{"compound": "Ba-Ag-Au-In compound Ba2Ag3AuIn4", "space_group": "P-4m2, No. 115", "method": "DFT-r2SCAN", "unscreened plasma energy of free electrons [eV]": 4.35, "least unscreened plasma energy over polarisations [eV]": 2.62, "lowest plasmon [eV]": 9.25, "plasmonic quality −ε1/ε2 at 633 nm": 1.0, "sunlight absorbed by an opaque piece [%]": 32, "daylight through a 10 nm film [%]": 39}
{"compound": "AuCdSb (gold cadmium antimonide)", "space_group": "F-43m, No. 216", "method": "DFT-r2SCAN", "unscreened plasma energy of free electrons [eV]": 4.72, "lowest plasmon [eV]": 10.88, "sunlight absorbed by an opaque piece [%]": 44, "daylight through a 10 nm film [%]": 17, "mean interband ε2 from 800 to 2500 nm": 20}
{"compound": "Ti-Ir-Pd-Zn compound TiIrPdZn", "space_group": "I-4m2, No. 119", "method": "DFT-r2SCAN", "unscreened plasma energy of free electrons [eV]": 4.63, "least unscreened plasma energy over polarisations [eV]": 2.16, "lowest plasmon [eV]": 13.32, "sunlight absorbed by an opaque piece [%]": 42, "daylight through a 10 nm film [%]": 17, "width of hyperbolic range [eV]": 0.00}
{"compound": "Ba-Ca-Mg-Au compound Ba3Ca2Mg2Au4", "space_group": "P-3m1, No. 164", "method": "DFT-r2SCAN", "unscreened plasma energy of free electrons [eV]": 3.01, "least unscreened plasma energy over polarisations [eV]": 2.49, "lowest plasmon [eV]": 3.72, "width of clear window above plasmon [eV]": 0.28, "plasmonic quality −ε1/ε2 at 633 nm": 1.1, "sunlight absorbed by an opaque piece [%]": 32}
{"compound": "Ba-Au-Bi compound Ba4Au3Bi", "space_group": "I4/mmm, No. 139", "method": "DFT-r2SCAN", "unscreened plasma energy of free electrons [eV]": 2.79, "least unscreened plasma energy over polarisations [eV]": 2.61, "lowest plasmon [eV]": 9.12, "plasmonic quality −ε1/ε2 at 633 nm": 0.08, "sunlight absorbed by an opaque piece [%]": 55, "daylight through a 10 nm film [%]": 36}
{"compound": "Ca-Ir-Sn compound Ca2Ir2Sn", "space_group": "Immm, No. 71", "method": "DFT-r2SCAN", "unscreened plasma energy of free electrons [eV]": 3.86, "least unscreened plasma energy over polarisations [eV]": 2.84, "lowest plasmon [eV]": 11.59, "plasmonic quality −ε1/ε2 at 633 nm": 0.01, "sunlight absorbed by an opaque piece [%]": 53, "daylight through a 10 nm film [%]": 36}
{"compound": "Zr6ON", "space_group": "R32, No. 155", "method": "DFT-r2SCAN", "unscreened plasma energy of free electrons [eV]": 1.96, "least unscreened plasma energy over polarisations [eV]": 1.88, "lowest plasmon [eV]": 15.96, "sunlight absorbed by an opaque piece [%]": 45, "daylight through a 10 nm film [%]": 23, "width of hyperbolic range [eV]": 0.00}
{"compound": "La-Y-Ga compound LaYGa6", "space_group": "P-6m2, No. 187", "method": "DFT-r2SCAN", "unscreened plasma energy of free electrons [eV]": 4.10, "least unscreened plasma energy over polarisations [eV]": 3.08, "lowest plasmon [eV]": 13.64, "plasmonic quality −ε1/ε2 at 633 nm": 0.36, "sunlight absorbed by an opaque piece [%]": 35, "daylight through a 10 nm film [%]": 15}
{"compound": "Ba-Al compound BaAl2", "space_group": "Imma, No. 74", "method": "DFT-r2SCAN", "unscreened plasma energy of free electrons [eV]": 1.82, "least unscreened plasma energy over polarisations [eV]": 1.39, "lowest plasmon [eV]": 11.04, "sunlight absorbed by an opaque piece [%]": 43, "daylight through a 10 nm film [%]": 16, "width of hyperbolic range [eV]": 0.00}
{"compound": "Mn-Co compound Mn3Co", "space_group": "Immm, No. 71", "method": "DFT-r2SCAN", "unscreened plasma energy of free electrons [eV]": 3.08, "least unscreened plasma energy over polarisations [eV]": 2.70, "lowest plasmon [eV]": 14.61, "sunlight absorbed by an opaque piece [%]": 46, "daylight through a 10 nm film [%]": 16, "width of hyperbolic range [eV]": 0.00}
{"compound": "Ag-Ga-Al compound AgGaAl2", "space_group": "R-3m, No. 166", "method": "DFT-r2SCAN", "unscreened plasma energy of free electrons [eV]": 9.15, "least unscreened plasma energy over polarisations [eV]": 7.39, "lowest plasmon [eV]": 14.09, "plasmonic quality −ε1/ε2 at 633 nm": 0.63, "sunlight absorbed by an opaque piece [%]": 19, "daylight through a 10 nm film [%]": 9}
{"compound": "SrZn2GeSi", "space_group": "I4mm, No. 107", "method": "DFT-r2SCAN", "unscreened plasma energy of free electrons [eV]": 3.86, "least unscreened plasma energy over polarisations [eV]": 3.07, "lowest plasmon [eV]": 13.92, "sunlight absorbed by an opaque piece [%]": 49, "daylight through a 10 nm film [%]": 20, "width of hyperbolic range [eV]": 0.00}